Computed values

* Li2MgCdP2 [P-4m2]: r2SCAN E_f -0.74 eV per atom
* Y₃AsSe₂ [Immm]: r2SCAN E_f -2.00 eV per atom